Computed values

Calculations on TaFeSe<sub>2</sub> (P2<sub>1</sub>/c) with r2SCAN+rVV10 yield a net magnetization of 0.0 Bohr magnetons per atom. With r²SCAN, we obtain for Ga<sub>3</sub>Rh<sub>4</sub>Ni (Pmmm) a slope of ln(magnetic moment) vs. ln(volume) of 0.61 and a K of 216 GPa. Calculations on ScPoBr (Pmmn) with r2SCAN+rVV10 shifted to the HSE06 gap yield a static refractive index n(0) of 2.86, an optical dielectric constant of 8.20, a real part of the complex refractive index at 589 nm of 3.46, an optical birefringence (λ → ∞) of 0.606, a Δn at 589 nm of 0.965 and a lowest photon energy with direct absorption coefficient α<sub>dir</sub> ≥ 1 μm⁻¹ of 1.38 eV. With r²SCAN, we obtain for Ba4MgSb3O12 (Im-3m) a real part ε<sub>1</sub> of the complex permittivity for 633 nm light of 2.7 and an imaginary part of the dielectric function at 633 nm of 0.14. With r²SCAN, we obtain for IrFePb<sub>2</sub>O<sub>8</sub> (Cmmm) a mean Bader basin volume V<sub>Bader</sub> of Pb of 13.8 Å³, a mean Bader basin volume V<sub>Bader</sub> of Fe of 8.1 Å³, a mean Bader basin volume V<sub>Bader</sub> of Ir of 11.7 Å³ and a mean Bader basin volume V<sub>Bader</sub> of O of 12.6 Å³. With r2SCAN+rVV10, we obtain for PmPuBr5 (P21/m) a formation energy of -2.0 eV per atom. Calculations on Na<sub>3</sub>SiS<sub>3</sub> (P2<sub>1</sub>/c) with r²SCAN yield a VB1–VB2 splitting of 0.10 eV. Calculations on the 151Eu Mössbauer spectrum of EuGeBr4 (C2) with r2SCAN+rVV10 yield a Eu Mössbauer shift δ (w.r.t. EuF<sub>3</sub>) of -13.4 mm/s, a signed quadrupole coupling constant (QCC) of Eu of 7.68 mm/s, an EFG V<sub>zz</sub> (Eu) of 6.11 ×10²¹ V/m² and an EFG asymmetry (Eu) of 0.17. With r2SCAN+U, we obtain for ScNi<sub>2</sub>BiO<sub>6</sub> (R3) a Sc NQCC (absolute value) of 9.34 MHz and a highest pure quadrupole resonance frequency of scandium of 2.00 MHz. With r²SCAN, we obtain for Al<sub>2</sub>Pd<sub>8</sub>Zr (C2/m) an ε<sub>2</sub>^inter(0.5 eV) of 91, an ε<sub>2</sub>^inter(0.75 eV) of 52, an ε<sub>2</sub>^inter(1 eV) of 37, an ε<sub>2</sub>^inter(1.25 eV) of 27, an ε<sub>2</sub>^inter(1.5 eV) of 22 and an ε<sub>2</sub>^inter(2 eV) of 21. Calculations on CuSeO<sub>3</sub> (copper(II) selenite) (C2/m) with r2SCAN+rVV10 yield a m<sub>e</sub>* of 4.50 m0. Calculations on CsAgPuCl6 (P-31c) with r2SCAN+rVV10 yield an on-site magnetic moment m_Pu of 3.88 μ_B. With r²SCAN, we obtain for PbB<sub>2</sub>O<sub>3</sub>F<sub>2</sub> (P31m) an in-plane (ab) hole effective mass of 3.5 m0 and a c-axis hole effective mass of 1.6 m0. With r2SCAN+rVV10, we obtain for CdBaS<sub>2</sub> (Pnma) an incompressibility of 47 GPa. With r2SCAN+U, we obtain for Re<sub>2</sub>CoBa<sub>4</sub>O<sub>12</sub> (R-3m) an EFG V<sub>zz</sub> (Co) of 9.56 ×10²¹ V/m², an EFG asymmetry (Co) of 0.00, a Co NQCC (absolute value) of 97.1 MHz, a highest pure quadrupole resonance frequency of cobalt of 20.8 MHz, an EFG V<sub>zz</sub> (Re) of 3.97 ×10²¹ V/m² and an EFG asymmetry (Re) of 0.00. With r²SCAN, we obtain for Cu3Ge (Imm2) a ρλ product along the least favorable axis of 10.2 ×10⁻¹⁶ Ω m². Calculations on C<sub>20</sub>H<sub>19</sub>Br (Pc) with r2SCAN+rVV10 yield a mean Bader basin volume V<sub>Bader</sub> of C of 10.5 Å³, a mean Bader basin volume V<sub>Bader</sub> of H of 6.4 Å³ and a mean Bader basin volume V<sub>Bader</sub> of Br of 37.0 Å³. Calculations on CuRu<sub>5</sub>Nb<sub>2</sub>B<sub>2</sub> (P4/mbm) with r²SCAN yield a Nb 4d PDOS at E<sub>F</sub> (states/eV/Nb atom) of 0.57, a Ru 4d PDOS at E<sub>F</sub> (states/eV/Ru atom) of 0.83, a Cu 3d PDOS at E<sub>F</sub> (states/eV/Cu atom) of 0.66 and a B 2p PDOS at E<sub>F</sub> (states/eV/B atom) of 0.10. Calculations on SnPd<sub>5</sub>Ti<sub>6</sub> (Cmmm) with r²SCAN yield a ρλ product along the least favorable axis of 14.0 ×10⁻¹⁶ Ω m². Calculations on GaNi<sub>3</sub>Zr<sub>2</sub> (P6<sub>3</sub>/mmc) with r²SCAN yield a reflectivity at 450 nm of 59 %, a reflectivity at 550 nm of 62 %, a reflectivity at 633 nm of 60 % and a reflectivity at 650 nm of 60 %. With r²SCAN, we obtain for IrMo<sub>3</sub>Nb<sub>4</sub> (Pmmm) a bare Drude plasma energy of 5.32 eV, a minimum Drude plasma frequency over polarization directions of 5.03 eV, a position of the lowest plasmon resonance of 11.50 eV, a −Re(ε)/Im(ε) at a wavelength of 633 nm of 0.31, an α<sub>s</sub> (opaque sample) of 34 % and a light transmittance τ<sub>v</sub> of a 10 nm layer of 15 %. With r²SCAN, we obtain for InZn<sub>2</sub>PdSc<sub>4</sub> (R-3m) a Drude plasma energy ħΩ_p of 3.68 eV, a √⟨v_F²⟩ of 4.12 ×10⁵ m/s, a figure of merit ρ<sub>0λ</sub> of 16.4 ×10⁻¹⁶ Ω m², a minimum plasma frequency of 3.66 eV, a largest principal value of ω<sub>p</sub> of 3.74 eV and a ρ × λ (best axis) of 16.1 ×10⁻¹⁶ Ω m². Calculations on Y(HSO<sub>4</sub>)<sub>3</sub>·H<sub>2</sub>O (P-1) with r²SCAN yield an atomic volume of 11 Å^3/atom. With r2SCAN+rVV10 shifted to the HSE06 gap, we obtain for C<sub>20</sub>H<sub>17</sub>NO<sub>8</sub>S<sub>2</sub> (P1) a lowest photon energy with direct absorption coefficient α<sub>dir</sub> ≥ 1 μm⁻¹ of 3.71 eV, a theoretical offset of the absorption onset above the band gap of 0.06 eV, a lowest photon energy with direct absorption coefficient α<sub>dir</sub> ≥ 10 μm⁻¹ of 3.80 eV, a direct absorption coefficient at 589 nm of 0.00 per μm and an ideal PCE at 0.5 μm absorber thickness (direct transitions only) of 0.5 %.